Computed values

Q: What does HISS give for the fluorine-on-oxygen substitutional defect in amorphous indium-gallium-zinc oxide (In:Ga:Zn molar ratio of 1:1:2) (at an O site originally bonded to In at 2.04 Å, Zn at 2.07 Å, Zn at 2.10 Å, In at 2.17 Å) (remark: a learned potential made the glass; not checked against measurements; one site in one model)?
A: The reaction energy of filling the O vacancy (negative if favourable) (from ½F2, charge 0 when empty and +1 when filled, Fermi level at the conduction band minimum) is -4.15 eV.